Computed values

Q: What does PET-OMAD-S+D3(BJ) (machine-learned potential) give for a Ti-for-Hf substitution in HfSnS₂Se₂ (space group Pm) (1-in-4 replacement)?
A: The substitutional energy is 0.79 eV.

Task: estimate the PET-OMAD-S (machine-learned potential) result for Nb₄CN (space group P2₁/m) (remark: without LO-TO splitting).
Answer: highest Γ-point phonon frequency 658 cm-1

Task: estimate the r²SCAN result for a (111) thin film of In (indium) (thickness of about 8 Å, with substitution of the outermost In by Ti).
Answer: near-E_F spin polarization 49.62 % and maximum local spin moment 1.710 μ_B

Task: estimate the revPBE result for rock-salt potassium hydride (001) (thickness t = 5.6 Å).
Answer: E_vac − E_VBM 3.70 eV

Task: estimate the PET-MAD-S 1.6 (machine-learned potential) result for intermetallic RuAl₂ (110) (space group I4/mmm) (thickness t = 13.4 Å).
Answer: specific surface energy 1.86 J m-2

Q: What does PBEsol give for a (10-10) film of K2RhF6 (about 10 Å thick)?
A: The lattice parameter a is 4.648 Å, the b lattice parameter is 5.713 Å, the nearest-neighbor distance averaged over all atoms is 2.096 Å and the vertical distance between the top and bottom atoms is 8.113 Å.

Task: estimate the HSE06 result for the (11-20) surface of B2NP (space group R3m) (5.8 Å film).
Answer: calculated band gap E_g 2.08 eV

Q: What does HSE06 give for the (010) surface of InScAl2O6 (space group P21/c) (5.1 Å film)?
A: The electron affinity (EA) is 3.65 eV.